Calculated properties

When Cu2Ti3O in P4132, No. 213 is calculated with LDA, the density of states within about 0.4 eV of the Fermi energy is 0.944 states/eV per atom.

When Ni4Co in R-3m, No. 166 is calculated with PBEsol+DMFT, the largest local d moment surviving at long times in the paramagnet is 0.937 μB and the largest instantaneous d-shell magnetic moment is 1.655 μB.

We ran PBEsol on a (110) slab of RhZr3N (about 9 Å thick (on the ordered crystal's own axes), with Ti for the outermost Zr) and found that its work function φ is 3.54 eV.

When Mn2FeCa4C5 in C2/m, No. 12 is calculated with PBEsol+DMFT, the largest local d moment surviving at long times in the paramagnet is 2.415 μB and the largest instantaneous d-shell magnetic moment is 2.841 μB.

We ran HSEsol on the neutral point defect V_Co in CoIrLaSi2 in I-4m2, No. 119 (25-atom cell) and found that its density of states within about 0.4 eV of the Fermi energy is 0.313 states/eV per atom.

When the point defect Nb_Ti (site 1 of 2) in Al2GaNiRh2Ti3 in Amm2, No. 38 (11.1% Nb) is calculated with HSE06, the density of states within about 0.4 eV of the Fermi energy is 0.252 states/eV per atom.

We ran HISS on BaCa2Mg2Sn2 in R-3m and found that its calculated VBM–CBM gap is 0.00 eV.

We ran HSE06 on the neutral point defect V_W in Mo5WN6 in R32, No. 155 (48-atom cell, from the pure elements) (remark: doubtful: it includes the strain energy of another functional's geometry) and found that its ΔE_f is -1.69 eV.